First-principles data

* KTl2In3Cl6 in C2/m: HSE06 calculated band gap 2.83 eV
* La3GeSe2 in Immm: r²SCAN+rVV10 mean Bader basin volume (La) 23.6 Å³, mean Bader basin volume (Ge) 36.4 Å³, mean Bader basin volume (Se) 33.7 Å³
* Sc4P3S in Pm-3m: r²SCAN (remark: metallic, and in good metals electrons carry most of the heat) bulk over shear modulus 1.40, longitudinal sound speed 7.74 km/s, transverse sound speed 4.68 km/s, mean sound speed 5.18 km/s, Debye temperature 583 K, minimum lattice thermal conductivity 1.4 W/(m K)
* KBeP in C2/m: r²SCAN nearest neighbours (Be–P) 2.11 Å, nearest neighbours (K–Be) 3.19 Å
* KPbNpCl6 in P-31c: r²SCAN+U electrons per atom (filled shells, K 3p) 6.0, band centre from the valence band top (filled shells, K 3p) -13.23 eV, electrons per atom (filled shells, Pb 6s) 2.0, band centre from the valence band top (filled shells, Pb 6s) -7.18 eV, electrons per atom (filled shells, Pb 6p) 1.2, electrons per atom (filled shells, Np 6d) 1.6
* Na3NpV2Se6 in C2/m: r²SCAN states at the Fermi level per eV per atom of its element (Np 6d) 0.085, states at the Fermi level per eV per atom of its element (Np 5f) 0.62, states at the Fermi level per eV per atom of its element (V 3d) 3.22, states at the Fermi level per eV per atom of its element (Se 4p) 0.12
* Y3Al11 in Immm: r²SCAN (remark: metallic, and in good metals electrons carry most of the heat) bulk over shear modulus 1.96, longitudinal sound speed 6.28 km/s, transverse sound speed 3.46 km/s, mean sound speed 3.86 km/s, Debye temperature 428 K, minimum lattice thermal conductivity 1.0 W/(m K)
* CaZn2In2 in I4/mmm: r²SCAN mean Bader basin volume (Ca) 15.7 Å³, mean Bader basin volume (Zn) 22.0 Å³, mean Bader basin volume (In) 25.9 Å³
* BaNi in P63/mmc: r²SCAN+rVV10 mean Bader charge (Ba) 0.75 e, mean Bader charge (Ni) -0.73 e
* La2ZrZn in P4mm: r²SCAN shear modulus 28.1 GPa, Young's modulus 66.2 GPa, Poisson ratio 0.18, density 6.64 g/cm³, hydrostatic bulk modulus 34.0 GPa, universal anisotropy index 0.61
* TiSb(PO4)3 in R3c: r²SCAN shifted to the HSE06 gap onset of direct absorption at 1 per μm 4.73 eV, calculated onset above band gap 0.21 eV, onset of direct absorption at 10 per μm 4.97 eV, direct absorption at 589 nm 0.00 per μm, efficiency of an ideal solar cell 0.5 μm thick by direct absorption 0.0 %
* YBi15Ti12O48 in P1: r²SCAN formation energy -2.38 eV per atom
* Ti2W3 in R-3m: r²SCAN magnetisation 0.073 T, spin polarisation at Fermi level 6 %
* YMgRhCu in F-43m: r²SCAN mean Bader basin volume (Y) 14.6 Å³, mean Bader basin volume (Mg) 6.2 Å³, mean Bader basin volume (Rh) 29.4 Å³, mean Bader basin volume (Cu) 21.6 Å³
* Rh5CuZn2B2 in P4/mbm: r²SCAN absorption of a small sphere in water (400 to 700 nm) 18 μm²/μm³, absorption of a small sphere in water (700 to 1350 nm) 5.2 μm²/μm³
* KFe(SO4)2 in P-3: r²SCAN+U hole mass (in the ab plane) 8.4 m_e, hole mass (along c) 4.5 m_e